DFT results

polar o-phase ZrO2 with Si on 6.25% of cation sites, the dopants occupying neighbouring cation planes one after another, perpendicular to the Pca2_1 c axis, unstressed Zr30Si2O64 supercell, single-domain, long axis labelled 1, positive 3 along the polarization relative to the fluorite parent phase / HSE06 (remark: not checked against measurements) / stiffness matrix element C11 247 GPa / stiffness matrix element C22 373 GPa / stiffness matrix element C33 357 GPa / stiffness matrix element C23 122 GPa / stiffness matrix element C13 65 GPa / stiffness matrix element C12 101 GPa
polar o-Hf0.5Zr0.5O2 co-doped on the cation sublattice with Al (6.25%) and W (3.12%), σ = 0, Zr15Hf14Al2WO64 SQS (one configuration), monodomain, direction 1 = longest axis, direction 3 = +P defined from the fluorite structure / r2SCAN+rVV10 (remark: not checked against measurements) / stiffness matrix element C11 316 GPa / stiffness matrix element C22 383 GPa / stiffness matrix element C33 382 GPa / stiffness matrix element C23 124 GPa / stiffness matrix element C13 87 GPa / stiffness matrix element C12 116 GPa